DFT results

We ran r²SCAN on K2Na2VMo3O12 (space group P4mm, tetragonal) and found that its density ρ is 4.72 g cm⁻³, its signed distance to the hull of all other phases (positive above) is 46 meV atom⁻¹, its cohesive energy of the solid is 5.23 eV/atom and its electronic DOS g(EF) is 0.18 per eV per atom. We ran r²SCAN on NiFeCrO4 (space group Imma, orthorhombic) and found that its density ρ is 5.40 g cm⁻³, its signed distance to the hull of all other phases (positive above) is -37 meV atom⁻¹ and its cohesive energy of the solid is 5.30 eV/atom. When Sr3GaO2 (space group P-6m2, hexagonal) is calculated with r²SCAN, the density ρ is 4.73 g cm⁻³, the signed distance to the hull of all other phases (positive above) is 246 meV atom⁻¹, the cohesive energy of the solid is 4.22 eV/atom and the electronic DOS g(EF) is 0.28 per eV per atom. When AgGaSn2Bi4 (space group P21/m, monoclinic) is calculated with r²SCAN+rVV10, the density ρ is 8.73 g cm⁻³, the signed distance to the hull of all other phases (positive above) is 51 meV atom⁻¹, the cohesive energy of the solid is 2.87 eV/atom and the electronic DOS g(EF) is 0.24 per eV per atom. We ran r²SCAN on Mo2Re2H3 (space group P3m1, trigonal) and found that its density ρ is 13.82 g cm⁻³, its signed distance to the hull of all other phases (positive above) is 96 meV atom⁻¹, its cohesive energy of the solid is 4.68 eV/atom and its electronic DOS g(EF) is 0.41 per eV per atom. We ran r²SCAN on PtSe (space group P42/mmc, tetragonal) and found that its density ρ is 10.48 g cm⁻³ and its signed distance to the hull of all other phases (positive above) is 28 meV atom⁻¹. We ran r²SCAN+rVV10 on BiMg3O5 (space group P1, triclinic) and found that its density ρ is 5.41 g cm⁻³, its signed distance to the hull of all other phases (positive above) is 153 meV atom⁻¹ and its cohesive energy of the solid is 4.73 eV/atom. When ScRuMoO6 (space group P-421m) is calculated with r²SCAN, the density ρ is 5.56 g cm⁻³, the signed distance to the hull of all other phases (positive above) is 66 meV atom⁻¹, the cohesive energy of the solid is 5.94 eV/atom and the electronic DOS g(EF) is 0.16 per eV per atom. When RhVS3 (space group P21/m) is calculated with r²SCAN+rVV10, the density ρ is 4.92 g cm⁻³, the signed distance to the hull of all other phases (positive above) is 57 meV atom⁻¹ and the cohesive energy of the solid is 4.89 eV/atom. When Mg2NiP2 (space group P-3m1, trigonal) is calculated with r²SCAN+rVV10, the density ρ is 3.36 g cm⁻³, the signed distance to the hull of all other phases (positive above) is 132 meV atom⁻¹, the cohesive energy of the solid is 3.71 eV/atom and the electronic DOS g(EF) is 0.24 per eV per atom. When NiGa2Al2O8 (space group C2/m) (no spin) is calculated with r²SCAN, the density ρ is 5.04 g cm⁻³ and the cohesive energy of the solid is 5.35 eV/atom. When CrMoF7 (space group P-1, triclinic) is calculated with r²SCAN+U+rVV10, the density ρ is 4.16 g cm⁻³ and the signed distance to the hull of all other phases (positive above) is 7 meV atom⁻¹. We ran r²SCAN on Pt2Au2ZrO5 (space group Pm, monoclinic) and found that its density ρ is 12.12 g cm⁻³, its signed distance to the hull of all other phases (positive above) is 74 meV atom⁻¹ and its electronic DOS g(EF) is 0.12 per eV per atom. We ran r²SCAN on LiBe3BO5 (space group P21, monoclinic) and found that its density ρ is 2.98 g cm⁻³, its signed distance to the hull of all other phases (positive above) is 20 meV atom⁻¹ and its cohesive energy of the solid is 6.13 eV/atom. We ran r²SCAN on Nb2Cu2B (space group R-3m, rhombohedral) and found that its density ρ is 7.57 g cm⁻³, its signed distance to the hull of all other phases (positive above) is 318 meV atom⁻¹, its cohesive energy of the solid is 5.41 eV/atom and its electronic DOS g(EF) is 0.76 per eV per atom. We ran r²SCAN on FeRh2 (space group I4/mmm, tetragonal) and found that its density ρ is 10.87 g cm⁻³, its signed distance to the hull of all other phases (positive above) is 77 meV atom⁻¹, its cohesive energy of the solid is 5.26 eV/atom and its electronic DOS g(EF) is 0.85 per eV per atom.